First-principles data

Ti2NiB2 [P4/mbm] by rMS-RPBEl → E_form -0.74 eV/atom
NbCa5O6 [#12] by MS-PBEl → E_form -2.51 eV/atom
Cd2Pb4Se5Te [#164] by r2SCAN → E_form -0.63 eV/atom
Nb2Pd2LiAg [Amm2] by PBEsol → E_form 0.01 eV/atom
AgBaO2 [#123] by r2SCAN → E_form -1.62 eV/atom
GaCs3F6 [#2] by PET-MAD-S 1.6+D3(BJ) (machine-learned potential) → E_form -3.09 eV/atom
AlRuMnW [#216] by MACE-MPA-0 (machine-learned potential) → E_form -0.30 eV/atom
CuAu3Hf2 [#99] by AM05 (remark: doubtful: it includes the strain energy of another functional's geometry) → E_form -0.48 eV/atom
FeB-type ZrSi by HSE06 (remark: doubtful: it includes the strain energy of another functional's geometry) → E_form -1.03 eV/atom; vs lab value: formation enthalpy -37 kcal/mol (FeB type, 298 K)
GaPd3Ca2 [#166] by HSE06 → E_form -0.90 eV/atom
CrCu3 [Pm-3m] by HSE06 → E_form 0.08 eV/atom
HfVS4 [P2/m] by vdW-DF-C09 → E_form -1.45 eV/atom
HfSc3Pd2Au6 [I4mm] by vdW-DF-cx (remark: doubtful: it includes the strain energy of another functional's geometry) → E_form -0.82 eV/atom
LuZnNO [#51] by SevenNet-l3i5 (machine-learned potential) → E_form -1.68 eV/atom
CsNa2SbSeS3 [Cm] by PBEsol → E_form -0.82 eV/atom
SnTeS4 [#10] by LDA (remark: doubtful: it includes the strain energy of another functional's geometry) → E_form -0.26 eV/atom
ilmenite-type MgGeO3 [#148] by r2SCAN → E_form -2.34 eV/atom; vs lab value: MgGeO3 (phase not stated): formation enthalpy -1208.3 kJ/mol (298 K)
Bi3AuCu2Ca6 [#71] by r2SCAN → E_form -0.65 eV/atom
KNa3Te2 [P-4m2] by HSE06 (remark: doubtful: it includes the strain energy of another functional's geometry) → E_form -1.04 eV/atom
RuVSi [#194] by r2SCAN → E_form -0.53 eV/atom
Hf3MgC [#221] by r²SCAN+SOC (remark: doubtful: it includes the strain energy of another functional's geometry) → E_form -0.40 eV/atom
Sn2PtS4Se2 [P3m1] by r²SCAN+D3(BJ) → E_form -0.52 eV/atom
Ti3Zn2CuGa6 [C2/m] by r²SCAN+D3(BJ)-ATM → E_form -0.43 eV/atom
Cs3NaAu4 [Pm-3m] by PBEsol+D3 → E_form 0.28 eV/atom